Calculated properties

- YRu2P2 (space group I4/mmm), wavelength: 633, thickness: 10: PBEsol, from the optical spectrum intraband plasma energy ħω_p 4.36 eV
- Ta2BC (space group Cmcm): DFT-r2SCAN square root of the Fermi-surface average of v_F² 6.02 10⁵ m/s
- KRh2P2 (space group I4/mmm): DFT-r2SCAN highest zone-centre vibrational wavenumber excluding the longitudinal-optical (LO) shift 395 1/cm, lowest optical phonon frequency 97 1/cm, vibrational frequency of potassium moving in phase with its own copies 103 1/cm
- Nb3Re3AlSi2 (space group P-62m): DFT-PBE cell volume per atom 15 A^3/atom